First-principles data

* amorphous ternary oxide containing indium and zinc in a mole ratio of 5 to 1, In atom (bonded to 5 O; 3.40 Å from the defect) at an O vacancy holding two H (charge 0; as two H on metals; the missing O was bonded to 2 In and 1 Zn; nearest metals Zn at 1.9 Å, In at 2.2 Å, In at 2.4 Å, Zn at 3.2 Å and In at 3.4 Å): LAK on r2SCAN geometries (remark: such values missed their lab check, which had only other elements; a learned potential made the glass; the structure isn't a minimum in HSE06) C_Q (e²qQ/h) of ¹¹⁵In -240 MHz
* hydroxylated α-Al2O3(0001), with 15.3 bridging OH per nm², band of the antisymmetric Al-O stretch of OH bonded to two Al (mixed with the bend of OH bonded to two Al; one mode per cell) at the reacting site before the step O-H* + (O)2HfCl2* → (O)3HfCl* + HCl (earlier: HfCl4 binds at O-H and loses Cl as HCl, then the grafted group loses Cl as HCl to another O-H), 1.4 nm² cell: GGA-PBEsol (remark: not checked against measurements; less sure, as it couples to atoms that were held; rough, from few k-points) per-cell infrared absorption intensity summed over x and y in the surface plane 210 km/mol
* bare rutile SnO2(110), ordered monolayer of the phosphonic acid C8H19O3P (R-PO(OH)2 → RPO3H* + H*, R = octyl, H* on a surface anion): r2SCAN+rVV10 on rev-vdW-DF2 geometries (remark: not checked against measurements; sensitive to the slab's thickness; a small difference, which magnifies errors; at one density or more, not every molecule is bonded to the surface; at one density or more, a proton has passed between the heads, so the equation gives their average form) differential reaction energy per molecule from 3.11 to 4.66 molecules/nm² (negative = favorable) -1.8 eV
* ordered Hf0.5Zr0.5O2 (space group Pc, monoclinic), Mg_{Hf}–W_{Hf} pair, polar orthorhombic phase, Hf and Zr in alternate (001) planes, charge -1, spin 1/2, about C1 symmetry, nucleus: Hf with 7 O at 2.03 to 2.26 Å, 3.81 Å from the atom with the most spin: HSE (remark: hardly checked against measurements for such a metal; the isotropic part lacks core polarization) principal component of A(¹⁷⁷Hf) with the smallest absolute value 3.00 MHz, ¹⁷⁷Hf HFC principal value A_ii (second largest in magnitude) 3.12 MHz, principal component of A(¹⁷⁷Hf) with the largest absolute value 4.08 MHz
* diffusion of the pair of substitutional S and a vacancy on Co sites along the Σ11 (113)[1-10] symmetric tilt grain boundary in fluorite CoSi2: r²SCAN (remark: not checked against measurements; a lower path may exist) migration barrier along [1-10] 4.29 eV
* W2C (space group P-31m), Pd migration by the vacancy mechanism, on W's site, paired with a vacancy of W: r²SCAN QTAIM charge of Pd in the ground-state configuration -0.16 e, m_Pd, lowest-energy state 0 μB, relaxation volume in the lowest-energy state -3.6 Å^3, closest Pd-C contact in the lowest-energy structure 2.16 Å, closest Pd-W contact in the lowest-energy structure 2.81 Å
* the aqueous conversion of [BaF(OH)(H2O)4] (roughly pentagonal pyramidal, singlet) to [BaF(OH)(H2O)3] (trigonal bipyramidal, singlet), balanced by liquid water: PBE0-D3(BJ)/SMD//B3LYP-D4 with no outer waters (remark: not checked against measurements) Gibbs energy change under standard-state conditions at 25 °C 5.9 kJ mol⁻¹
* gas-phase dissociative ionization e⁻ + V(OH)(OEt)3 → V(OEt)3⁺ + OH + 2 e⁻: PBE0-D3(BJ)//ωB97X-D3(BJ) (remark: not checked against measurements) thermochemical onset at 0 K 10.26 eV
* β-Si3N4(0001) with 6.0 NH2 and 6.0 NH per nm², reaction N-SiH2(NHtBu)* + N → N-SiH(NHtBu)* + NH (hydrogen abstraction by a radical; following N-H* + SiH2(NHtBu)2 → N-SiH2(NHtBu)* + tBuNH2; the grafted Si is bonded to one NH of the surface), 1.50 nm² cell: transition-state theory on RPBE//r2SCAN+rVV10 (remark: not checked against measurements) log10 of the number of barrier crossings per second per free site from the gas at 1 Torr and 100 °C 2.6, log10 of the number of barrier crossings per second per free site from the gas at 1 Torr and 200 °C 3.2, log10 of the number of barrier crossings per second per free site from the gas at 1 Torr and 300 °C 3.5, log10 of the number of barrier crossings per second per free site from the gas at 1 Torr and 400 °C 3.8
* amorphous SiO2 surface with 4.1 OH groups per nm², band of the N-C stretch of CH2 bonded to C and N (mixed with the N-C stretch of CH3 bonded to N; one mode per cell) at the reacting site before the step O-H* + (O)2Hf(NEtMe)2* → (O)3Hf(NEtMe)* + HNEtMe (earlier: Hf(NEtMe)4 binds at O-H and loses NEtMe as HNEtMe, then the grafted group loses NEtMe as HNEtMe to another O-H), 1.5 nm² supercell: GGA-PBEsol (remark: not checked against measurements; one small patch, and a learned potential made the glass) IR band intensity per simulation cell (electric field along the surface normal) 0.5 km/mol
* AlH(CH3)2 adsorbed on Al-terminated RuAl(100) precovered with 3.1 (Cp) per nm², 1.61 nm² surface supercell: RPBE//rev-vdW-DF2 (remark: the same calculation in rev-vdW-DF2 missed its lab check on clean surfaces; an adsorbed state may be short-lived; the clean surface's cell may differ in width; it binds differently on the clean surface) E_ads − E_ads(clean surface), positive if weaker 1.17 eV
* wurtzite gallium(III) nitride, Al_{Ga}–Li_{i} pair, charge state +1: r²SCAN Ga Bader charge averaged over 3 atoms located 3.8 Å from the center of the defect 1.58 e
* amorphous In-Ga-Zn-O (In:Ga:Zn = 2:1:3), O atom (bonded to 3 In and 1 Ga; 2.88 Å from the defect) at an O vacancy holding two H (charge 0; as two H on metals; the missing O was bonded to 3 In and 1 Zn; nearest metals In at 2.0 Å, In at 2.1 Å, Zn at 2.5 Å, In at 2.6 Å and Zn at 3.2 Å): LAK on r2SCAN geometries (remark: such values missed their lab check; a learned potential made the glass) ¹⁷O C_Q 3.26 MHz
* Ge(100)-p(2×2) (clean, buckled dimers), band of the skeletal bend at N bonded to two C, Ge and Hf (mixed with the Ge-N stretch of N bonded to two C, Ge and Hf; skeletal bend at Hf bonded to two Ge and three N; one mode per cell) at the reacting site after the step Hf(NMe2)4 → Hf(NMe2)3* + NMe2*, 1.3 nm² supercell: GGA-PBEsol (remark: another conformer than in r2SCAN+rVV10; the product may have lower forms) harmonic frequency 446 cm^-1
* zinc-doped GaP (F-43m) with a dopant concentration of 7.7×10²⁰ atoms/cm³ (3.12% of the gallium replaced), periodic dopants in the neutral charge state, lattice vectors of the r2SCAN-relaxed undoped host, spin-orbit effects omitted: HSE06 on r2SCAN geometries (remark: not checked against measurements) depth of the Fermi level below the VBM (pristine host, same hole density, compensating jellium) 0.223 eV
* molybdenum monophosphide (space group P-6m2, hexagonal), Ag diffusing by the vacancy mechanism, substitutional on the P site, paired with a P vacancy, chemical potentials limited by the elemental phases or spontaneous vacancy formation, competing compounds neglected: optB86b-vdW on r2SCAN geometries (remark: the same calculation in r2SCAN missed its lab check; diffusion in real samples may be far faster) activation energy of diffusion with equilibrium vacancies, Mo-rich 3.49 eV, activation energy of diffusion with equilibrium vacancies, P-rich 4.86 eV
* diamond cubic elemental silicon (space group Fd-3m, cubic), N_{Si}–Sn_{Si} pair, overall spin moment 1 μB when the defect charge is 0, 0 μB when it is -1: HISS (remark: such values missed their lab check) FWHM at 0 K of the luminescence from hole capture by a centre of charge -1 0.18 eV
* 4H-SiC(0001) with one OH on every top-layer Si atom, ordered monolayer of the aminosilane C6H17NSi (O-H* + R-SiMe2(NMe2) → O-SiMe2R* + HNMe2, R = ethyl), packing density 2.04 molecules/nm², 1 per supercell: optB88-vdW on rev-vdW-DF2 geometries (remark: this kind of calculation missed its lab check; on the hexagonally stacked one of this polytype's two terraces; such changes were mostly too negative; the uncoated slab has two close forms, which differ in work function) vacuum level shift ΔE_vac on coating, excluding band bending 0.03 eV
* hafnium orthosilicate (space group I41/amd, tetragonal), Zn_{Hf}, overall spin moment 1 μB when the defect charge is -1, 0 μB when it is -2: r²SCAN (remark: one charge is never the lowest (negative U); less sure for a partly filled level; from an extrapolated curve; such values missed their lab check) relaxation energy in charge state -1, from the equilibrium geometry of charge state -2 0.42 eV, S (q = -1, from the q = -2 geometry) 8.6
* a single Y adatom on monolayer WSe2: transition-state theory on r2SCAN+rVV10 (remark: this method missed its lab check on barriers; the prefactor is assumed, and may be tenfold off) surface-diffusion hop rate per path, lowest-barrier direction, 25 °C 12000 s⁻¹, surface-diffusion hop rate per path, lowest-barrier direction, 100 °C 860000 s⁻¹, surface-diffusion hop rate per path, lowest-barrier direction, 250 °C 1.2e+08 s⁻¹, surface-diffusion hop rate per path, lowest-barrier direction, 400 °C 2e+09 s⁻¹
* molybdenite (molybdenum(IV) sulfide) (space group P63/mmc, hexagonal), N_{S}–W_{Mo} pair, 2H polytype, at the measured lattice, charge -1, Cs symmetry, local vibrational mode: the 3rd highest of 4: HSE harmonic vibrational frequency 551 cm^-1
* amorphous InGaZnO4 generated with a cooling rate of 3 K/ps, Ga atom (with a share of the trapped electrons; neighbours O at 1.90, 1.98 and 1.98 Å; nearest metal Zn at 2.42 Å; 1.75 Å from the defect) at an O vacancy with one H 2.2 Å away (charge -1; as H on metal; the missing O was bonded to 1 In, 1 Ga and 2 Zn; the metals nearest to the vacant site are Ga at 1.7 Å, Zn at 1.8 Å, Zn at 2.3 Å, In at 2.4 Å and Zn at 2.9 Å): r²SCAN (remark: a learned potential made the glass; metals trap two of the electrons, and in HSE06 such forms are almost never as stable as charge +1) increase in s-electron count within the atomic sphere relative to the same atom without the defect 0.14
* zircon (ZrSiO4), B_{Si}, using elemental reference phases for the atomic chemical potentials: HSE (remark: not checked against measurements) formation energy with the Fermi level at midgap 2.38 eV, energetically most favorable charge state, Fermi level halfway between VBM and CBM -1 e, ΔE_f(q = +2) with the Fermi energy at the VBM 3.10 eV, ΔE_f(q = +1) with the Fermi energy at the VBM 3.31 eV, ΔE_f(q = -1) with the Fermi energy at the VBM 5.61 eV
* wurtzite aluminium nitride, S_{N}–Va_{Al} pair, overall spin moment 3 μB when the defect charge is +1, 2 μB when it is 0: HSE (remark: the spin is unsure; such values missed their lab check) FWHM at 0 K of the luminescence from hole capture by a centre of charge 0 0.56 eV